Calculated properties

We ran a mean-field microkinetic model on optB88-vdW//rev-vdW-DF2 (worse than guessing on published processes) on the thermal ALD process for TaSi2 with Ta(CH3)3Cl2 as the first precursor and SiH4 as the second reactant on Si-terminated TaSi2(10-12) (doses: 10 Pa for 2 s then 100 Pa for 10 s, with 5 s purges) (remark: this model missed its lab check; the model has no sink for the precursor's carbon, so any that stays limits growth; saturation is unsure, as dense layers rebuild the surface) and found that its lowest temperature of the ALD window (scanned from 50 to 400 °C) is 100 °C.
When the aqueous cleavage of the Ge-O bond of GeH3-OH by F⁻ (3 further explicit waters, etchant at 1 mol/L, associative path) is calculated with PBE0-D3(BJ)/SMD//B3LYP-D4 (remark: this method missed its lab check; rough, as its top isn't a saddle), the Gibbs energy barrier at 25 °C (largest rise from the reactants or any minimum reached first) is 82.4 kJ/mol and the log10 of the Eyring rate per bond in s⁻¹ (25 °C, 1 mol/L of etchant) is -1.6.
We ran transition-state theory on rev-vdW-DF2//r²SCAN+rVV10 on the etch step *AuCl2 + *Cl → AuCl3(g) (the Au is an adatom, and takes Cl from the terrace) on Au(111) at a terrace loading of 3.4 Cl/nm² (simulation cell with a 1.16 nm² cross-section parallel to the surface) (remark: not checked against measurements; the products lie above the transition state; the saddle may be that of another motion) and found that its log10 of the rate constant of crossing the barrier in s⁻¹ (from the start of the path, 25 °C) is -4.5, its log10 of the rate constant of crossing the barrier in s⁻¹ (from the start of the path, 250 °C) is 2.6 and its log10 of the rate constant of crossing the barrier in s⁻¹ (from the start of the path, 600 °C) is 6.3.
We ran LAK on r²SCAN geometries on an O atom (bonded to 4 In; 3.71 Å from the defect) at an O vacancy (charge 0; the missing O was bonded to 1 In and 2 Ga; nearest metals Ga at 1.5 Å, In at 1.7 Å, Ga at 2.9 Å, In at 3.0 Å and Zn at 3.2 Å) in amorphous In-Ga-Zn-O (In:Ga:Zn = 4:2:3) (remark: such values missed their lab check; a learned potential made the glass) and found that its quadrupole coupling C_Q of ¹⁷O is -2.28 MHz.
We ran transition-state theory on r²SCAN+rVV10 on the reaction [C2H3O2]* + Mo(MeCp)(CO)2(NO) → [C2H3O2]Mo(MeCp)(CO)(NO)* + CO (Mo(MeCp)(CO)2(NO) = dicarbonyl(methylcyclopentadienyl)(nitrosyl)molybdenum) at a full inhibitor layer of acetic acid (bound by AcOH + NH2* → C2H3O2* + NH3; 4.3 per nm²) on a-Si3N4 slab terminated by NH2 (4.3 nm⁻²) and NH (4.3 nm⁻²) (A = 1.16 nm², P = 10 Pa) (remark: not checked against measurements; an unconfirmed saddle; its edge-sharing tetrahedra may be unusually reactive; one patch of a glass that a learned potential made; the slab has a lower form; with estimated vibrations) and found that its log10 of the net rate per site in s⁻¹, ignoring competing reactions (150 °C) is -15.5, its log10 of the net rate per site in s⁻¹, ignoring competing reactions (250 °C) is -12.9 and its log10 of the net rate per site in s⁻¹, ignoring competing reactions (350 °C) is -11.1.
When the appearance of N⁺ from gaseous HC3N under electron impact (co-products: CHCC + 2 e⁻) (parent molecule: cyanoacetylene) is calculated with r²SCAN-D4//ωB97X-D3(BJ), the thermochemical threshold energy at 0 K is 22.96 eV.
We ran PBE0-D3(BJ)//ωB97X-D3(BJ) on the gas-phase dissociative electron attachment e⁻ + SiH2(nBu) → SiH(nBu)⁻ + H (remark: not checked against measurements) and found that its thermochemical threshold energy at 0 K is 2.05 eV.
We ran HISS on an interface-adjacent H interstitial in the Al2O3/Al0.25Ga0.75N(0001) heterostructure (z = 5.0 Å into the a-Al2O3 from interface 1, Al0.25Ga0.75N Ga face (0001) against amorphous Al2O3, coordination 1 O (q = +1) and 2 Al (q = -1)) (remark: one site in one model; one charge is only metastable; the H stays a proton, with its electrons on the stack's own atoms; the same calculation in HSE06 missed its lab check) and found that its transition level above valence band of Al0.25Ga0.75N (+1/0) is 5.34 eV.
When a single gas-phase pair of neutral Kr and Ta atoms (lowest state found, head-on (180° c.m. scattering), c.m. energies) is calculated with scalar-relativistic Hartree-Fock (remark: not checked against measurements), the distance of closest approach (at 300 eV) is 0.932 Å, the distance of closest approach (at 1000 eV) is 0.683 Å and the distance of closest approach (at 3000 eV) is 0.505 Å.
When the ionizing electron–W(CO)5(OH2) collision in the gas phase that yields the W(CO)5 cation, a neutral H2O fragment and 2 free electrons is calculated with B2GP-PLYP-D3(BJ)//ωB97X-D3(BJ) (remark: not checked against measurements), the thermochemical threshold energy at 0 K is 9.36 eV.
When interstitial H paired with a substitutional N dopant in Ge (at the measured lattice, charge 0, C3v symmetry, local vibrational mode: the 3rd highest of 4) is calculated with r²SCAN, the share of the mode's kinetic energy (on the defect's N) is 0.83, the share of the mode's kinetic energy (on the defect's H) is 0.06 and the angle of the motion from a ⟨111⟩ direction (for the defect's N) is 0 degrees.
When the reaction HfCl4 → HfCl3* + Cl* at a full inhibitor layer of (dimethylamino)dimethyl(octyl)silane (bound by SiMe2(nOct)(NMe2) → SiC11H26N* + CH3*; 1.3 per nm²) on bare W(110) (1.48 nm² cell, gas at 10 Pa) is calculated with transition-state theory on r²SCAN+rVV10 (remark: not checked against measurements; from a constrained structure, not a true saddle; the product can fall back, so it assumes a further step that takes 1 s; the top may be a constrained point on the way into the layer; with estimated vibrations), the log10 of the net rate per site in s⁻¹, ignoring competing reactions (150 °C) is -2.2, the log10 of the net rate per site in s⁻¹, ignoring competing reactions (250 °C) is -1.9 and the log10 of the net rate per site in s⁻¹, ignoring competing reactions (350 °C) is -2.3.
We ran HSE06 on r²SCAN geometries on an O atom (bonded to 2 In, 1 Ga and 1 Zn; 3.86 Å from the defect) at an O vacancy (charge +2; the missing O was bonded to 4 In; nearest metals In at 2.2 Å, In at 2.4 Å, In at 2.4 Å, In at 2.4 Å and Zn at 3.6 Å) in amorphous In-Ga-Zn-O (In:Ga:Zn = 5:1:3) (remark: such values missed their lab check; a learned potential made the glass) and found that its quadrupole coupling C_Q of ¹⁷O is -2.75 MHz.
When an H atom (neighbours Ga at 1.59 Å (which has 3 O), In at 2.25 Å (4 O); nearest O at 2.66 and 2.77 Å) at an O vacancy holding one H (charge 0; as H on metal; the missing O was bonded to 2 In and 1 Ga; nearest metals Ga at 1.6 Å, In at 2.3 Å, In at 3.2 Å, Ga at 3.3 Å and In at 3.6 Å) in reduced-density amorphous InGaZnO4 (ρ = 4.75 g cm⁻³) is calculated with HSE06 on r²SCAN geometries (remark: a learned potential made the glass; this form is never the stable one in HSE06), the net s spin on the atom (in its PAW sphere) is 0.002 electrons.
We ran RPBE ΔSCF on r²SCAN+rVV10 geometries on a surface Si atom (bonded to 4 Ni and Si, and to Cl of the adsorbate; 0.1 Å above the adsorbate-free surface's top heavy atom) beside reacted WOCl4 (split into Cl3OW (on Ni and Si) and Cl (on Si)) on clean NiSi(010) surface (indexed in Pnma with b as the shortest axis) (surface coverage 0.89 nm⁻²) (remark: its lab check passed, but had no case like this; the thin slab distorts; the surface is metastable, as it has a lower form; other products may be lower) and found that its core-level Si 2p3/2 binding energy (from the Fermi level, calibrated to one measured line) is 99.86 eV and its core-level Si 2p3/2 binding-energy shift (relative to the substrate's own line) is 0.19 eV.
When a 7-layer-thick WS2 film stacked AbA-BcB-CaC-AbA-BcB-CaC-AbA (stacking listed bottom to top, anions in uppercase) is calculated with rev-vdW-DF2 (remark: not checked against measurements), the spacing between the facing atomic planes of layers 1 and 2 (from the bottom) is 3.051 Å, the spacing between the facing atomic planes of layers 2 and 3 (from the bottom) is 3.051 Å, the spacing between the facing atomic planes of layers 3 and 4 (from the bottom) is 3.051 Å, the spacing between the facing atomic planes of layers 4 and 5 (from the bottom) is 3.051 Å, the spacing between the facing atomic planes of layers 5 and 6 (from the bottom) is 3.051 Å and the spacing between the facing atomic planes of layers 6 and 7 (from the bottom) is 3.051 Å.
When a single gas-phase pair of neutral Fe and W atoms (lowest state found, head-on (180° c.m. scattering), c.m. energies) is calculated with scalar-relativistic r²SCAN (remark: not checked against measurements), the distance of closest approach (at 300 eV) is 0.840 Å, the distance of closest approach (at 1000 eV) is 0.638 Å and the distance of closest approach (at 3000 eV) is 0.4627 Å.
When a Ga atom occupying an Al lattice site in AlN (neutral charge state, defect density 1×10²⁰ cm⁻³) is calculated with PBEsol (partly with r²SCAN force constants) + T-matrix and Boltzmann transport (remark: the same calculation in r2SCAN missed its lab check), the mean phonon-defect scattering rate (2 THz) is 0.44 ns⁻¹, the mean phonon-defect scattering rate (3 THz) is 3.3 ns⁻¹, the mean phonon-defect scattering rate (4 THz) is 21 ns⁻¹, the mean phonon-defect scattering rate (6 THz) is 160 ns⁻¹, the mean phonon-defect scattering rate (8 THz) is 63 ns⁻¹ and the mean phonon-defect scattering rate (12 THz) is 53 ns⁻¹.
We ran HSE06 on r²SCAN+rVV10 geometries on an unsupported (010) nanosheet comprising 6 cationic layers of m-ZrO2 (P21/c) (exchange of one O for 2 F on both faces, 1 per face per 27 Å² cell) (remark: not checked against measurements; the k-mesh can miss a band edge) and found that its electron affinity (from the bulk band edge, mean of both faces) is 3.80 eV.
We ran PBEsol on N atoms dispersed at random in the lattice interstices of tetragonal WSi2 [I4/mmm] (c = 12.2/100 per lattice site) (remark: a cell changed shape, which a film might not allow) and found that its shortest distance from N to the nearest N is 2.40 Å, its shortest distance from N to the nearest W is 2.01 Å, its shortest distance from N to the nearest Si is 1.70 Å, its shortest distance from W to the nearest W is 2.83 Å, its shortest distance from W to the nearest Si is 2.38 Å and its shortest distance from Si to the nearest Si is 2.31 Å.
We ran LC-ωPBE-D3(BJ)/SMD//B3LYP-D4 on the SiF-NH + HF2⁻ reaction (aq, Si–N cleavage, corner site of the Si4(NH)6 cage model of silicon nitride, other corners bearing H) (microsolvated by 3 extra waters, 1 mol/L etchant, associative route, not the most favorable path found) (remark: this method missed its lab check; ωB97M-V's Si-N barriers are far below those from measured etch rates) and found that its Gibbs energy barrier at 25 °C (largest rise from the reactants or any minimum reached first) is 59.5 kJ/mol.
When the reaction AlCl2* + F* → Al vacancy + AlFCl2(g) at a top Al atom (originally bonded to 5 F) on alpha-AlF3(11-20) (simulation cell with a 1.39 nm² cross-section parallel to the surface) is calculated with rev-vdW-DF2//r²SCAN+rVV10 (remark: not checked against measurements; a state may be metastable), the desorption energy of the etch product is 2.95 eV.
When pyridine adsorbed on bare GaAs(110) (coverage 0.74 per nm², intact) is calculated with HSE06-D3//r²SCAN+rVV10 (remark: the same calculation in r2SCAN+rVV10 missed its lab check), the adsorption energy (negative if bound) is -1.47 eV.
We ran r²SCAN on an O atom (bonded to 2 In and 2 Ga at 1.99 to 2.33 Å) in amorphous In-Ga-Zn-O (In:Ga:Zn = 2:1:3) (quenched, defect-free, sample ID 1) (remark: such values missed their lab check; a learned potential made the glass) and found that its quadrupole coupling C_Q of ¹⁷O is 1.37 MHz and its field-gradient asymmetry η is 0.74.